{"formula": "clean rutile GeO2(110) surface", "case": "etch step HF(g) → F (on 1 Ge) + H (on 1 O) (HF splitting its H-F bond, starting over Ge and O), 1.07 nm² slab model", "xc": "r2SCAN+rVV10", "remark": "not checked against measurements; sensitive to the slab's thickness", "reaction energy ΔEr (product relative to isolated reactants) [eV]": -1.96}
{"formula": "amorphous Ga-Zn mixed oxide with a molar Ga-to-Zn ratio of 1:1", "case": "O atom (of a hydroxyl; neighbours Zn at 1.94 Å (which has 4 O), Zn at 2.05 Å (6 O); H at 0.975 Å; 0.97 Å from the defect) at interstitial H (charge -1; as a hydroxyl; nearest metals Zn at 2.2 Å, Zn at 2.5 Å, Ga at 2.7 Å, Ga at 2.8 Å and Ga at 3.0 Å)", "xc": "r2SCAN ΔSCF", "remark": "a learned potential made the glass; metals trap two of the electrons; without the cell's charged background, about 0.2 eV higher per unit of positive charge", "ΔBE(O 1s) relative to the O mean in the defect-free film [eV]": 0.50}
{"formula": "TiAlN2", "sg": "I4_1/amd, #141", "case": "migration of the P interstitial, resting configuration: P substituting for N, displaced N atom pushed off its site, maximum-diffusivity direction within the (001) plane, P_P2 = 1 bar, dilute solution assumed, no compound formed", "xc": "RPBE + harmonic transition-state theory on rescaled r2SCAN geometries and vibrations", "remark": "not checked against measurements; the small cell strains the interstitial, raising its energy; the small cell strains the saddle, raising its energy; one saddle of the network is mostly a move of host atoms, with an assumed prefactor", "log₁₀[Φ/(atoms m⁻¹ s⁻¹)] at 100 °C": -92.8, "log₁₀[Φ/(atoms m⁻¹ s⁻¹)] at 400 °C": -43.7, "log₁₀[Φ/(atoms m⁻¹ s⁻¹)] at 800 °C": -21.0}
{"formula": "amorphous In-Ga-Zn-O (In:Ga:Zn = 2:3:1)", "case": "O atom (bonded to 1 In, 1 Ga and 1 Zn; 3.76 Å from the defect) at an O vacancy holding one H (charge +1; as H on metal; the missing O was bonded to 1 In, 2 Ga and 1 Zn; nearest metals Ga at 2.0 Å, Zn at 2.1 Å, In at 2.3 Å, Ga at 2.4 Å and Ga at 3.4 Å)", "xc": "LAK on r2SCAN geometries", "remark": "such values missed their lab check; a learned potential made the glass; includes a lasting rearrangement of the glass", "C_Q (e²qQ/h) of ¹⁷O [MHz]": 4.42}
{"formula": "gaseous InH2Et", "case": "name: ethyldihydridoindium", "xc": "binary-encounter-Bethe (BEB) theory on G0W0 levels//ωB97X-D3(BJ)", "remark": "not checked against measurements", "σ_ion (total, electron impact, 10 eV) [Å²]": 0.0923, "σ_ion (total, electron impact, 12 eV) [Å²]": 0.675, "σ_ion (total, electron impact, 15 eV) [Å²]": 2.01, "σ_ion (total, electron impact, 20 eV) [Å²]": 4.64, "σ_ion (total, electron impact, 30 eV) [Å²]": 8.21, "σ_ion (total, electron impact, 50 eV) [Å²]": 11.0}
{"formula": "amorphous In-Ga oxide (In:Ga = 1:1)", "case": "O atom (bonded to 2 In and 1 Ga; 2.87 Å from the defect) at an O vacancy (charge +2; the missing O was bonded to 2 In and 1 Ga; nearest metals In at 2.3 Å, In at 2.4 Å, Ga at 3.3 Å, In at 3.4 Å and In at 3.6 Å)", "xc": "HSE06 on r2SCAN geometries", "remark": "such values missed their lab check; a learned potential made the glass", "C_Q (e²qQ/h) of ¹⁷O [MHz]": 6.76}
{"formula": "the reaction [CH3][N]1[SiH2]2[N]([CH3])[C]12[CH3]* → [CH3][N]1[SiH]2[N]([CH3])[C]12[CH3]* + H* on Ni/Si-terminated NiSi(010) (axes b < a < c)", "xc": "harmonic transition-state theory on optB88-vdW//rev-vdW-DF2", "remark": "the same calculation in rev-vdW-DF2 missed its lab check on barriers; a pose with a barely broken bond is lower", "log10 of the backward rate constant in site⁻¹ s⁻¹ at 300 °C and unit coverages": 7.9}
{"formula": "β-Si3N4(0001) at a coverage of 6.0 F nm⁻² plus 6.0 NH nm⁻²", "case": "etch step (*N)2SiF2 + Cl(g) → (*N)SiClF2 + *N• (Cl• breaking the Si-N back bond, from the Si side; once the site has reacted with 1 HF; the site also has a dative bond to *NH2), A = 1.50 nm² per surface cell", "xc": "HSE06-D3(BJ)//r2SCAN+rVV10 with a ωB97M-V cluster correction", "remark": "r2SCAN+rVV10 missed its lab check on barriers; any barrier to the etchant's arrival is left out; other bonds change too; semilocal DFT tends to lower or remove radicals' barriers; the saddle covers only a later part of the step; the saddle covers only part of the step; the saddle may be that of another motion", "reverse barrier [eV]": 0.57}
{"formula": "an extra H atom in amorphous Cu60Zr40", "case": "in one cell, at the highest saddle of the easiest endless path, with nearby atoms Cu 1.67, Zr 2.07, Zr 2.14, Zr 2.33 Å away, without zero-point energy", "xc": "r2SCAN", "remark": "this method missed its lab check on diffusion barriers; for H in metallic glasses such barriers are mostly above the measured ones; a learned potential made the glass", "permeation activation energy EP per atom with respect to H2 gas [eV]": -0.11, "diffusion activation energy [eV]": 0.81}
{"formula": "SiH3(NMe2) adsorbed on bare zinc-blende ZnS(110)", "case": "molecular adsorbate, areal density 0.82 nm⁻²", "xc": "HSE06-D3//r2SCAN+rVV10", "remark": "the same calculation in r2SCAN+rVV10 missed its lab check", "binding energy to the surface (negative if bound) [eV]": -1.07}
{"formula": "extra Sn atom in hydrogenated amorphous silicon carbide (SiC:H) with 42% H", "case": "lowest-energy site per supercell, averaged over supercells", "xc": "r2SCAN", "remark": "not checked against measurements; the glass is a bond-switching model", "(0/+) thermodynamic transition level above the valence band edge [eV]": 0.24}
{"formula": "α-cristobalite SiO2(101) surface with 4.9 single silanol groups/nm²", "case": "reaction O-H* + O-Sn(NMe2)3* → (O)2Sn(NMe2)2* + HNMe2 (later ligand exchange; following O-H* + Sn(NMe2)4 → O-Sn(NMe2)3* + HNMe2; the grafted Sn is bonded to one O of the surface), lateral cell size 1.63 nm²", "xc": "HSE06-D3(BJ)//r2SCAN+rVV10 with a ωB97M-V cluster correction", "remark": "r2SCAN+rVV10 missed its lab check on barriers; a higher saddle may lie on the way; the saddle covers only a later part of the step; the saddle covers only part of the step", "reverse barrier from the adsorbed products [eV]": 0.38}
{"formula": "amorphous In-Zn oxide (In:Zn = 1:2)", "case": "In atom (bonded to 5 O at 2.04 to 2.18 Å), defect-free, quenched sample 4", "xc": "r2SCAN", "remark": "such values missed their lab check, which had only other elements; a learned potential made the glass", "¹¹⁵In quadrupolar coupling constant C_Q [MHz]": 120, "electric field gradient asymmetry parameter": 0.33}
{"formula": "atomic F adsorbed on tetragonal WSi2(112) with Si termination", "case": "4 F* per cell, areal density 4.8 nm⁻², weakest-binding F at its minimum-energy site, other F* staying adsorbed", "xc": "rev-vdW-DF2", "signed vertical distance of F above the clean slab's top atoms [angstrom]": 1.70, "closest fluorine–silicon contact distance [angstrom]": 1.63, "d(F–F) to the nearest other atom of the adlayer [angstrom]": 4.54, "QTAIM charge of F [e]": -0.83}
{"formula": "wurtzite aluminum nitride", "sg": "P6_3mc, #186", "case": "Ru substitutional on Al, defect conc. 1E20/cm3, q = -2, 3 unpaired e⁻, excl. free-carrier scattering", "xc": "r2SCAN + T-matrix and Boltzmann transport", "remark": "this method missed its lab check on dopants that give free carriers; the defect's scattering is probably a little low; leaves out scattering by the defect's spin or reorientation", "lattice thermal conductivity perpendicular to the c axis at 300 K [W/(m K)]": 106, "lattice thermal conductivity along the c axis at 300 K [W/(m K)]": 107}
{"formula": "zinc-blende indium phosphide", "case": "vacancy–O complex (V_In–O_P), charge -1, spin 1/2, about Cs symmetry, nucleus: P with 3 In at 2.51 to 2.53 Å, 3.98 Å from the atom with the most spin, mean of 2 alike", "xc": "PBEsol on HSE06 geometries", "remark": "the isotropic part lacks core polarization; in a test radical the isotropic part was over 25% off the all-electron value", "isotropic ³¹P hyperfine coupling constant [MHz]": 70.9, "anisotropic part of the ³¹P hyperfine tensor, (A∥ − a_iso)/2 [MHz]": 13.1}